PrNi2As2 [P4/nmm] | PBEsol, Reuss's bound at 300 K | Reuss bulk modulus at 300 K by PBEsol 127 GPa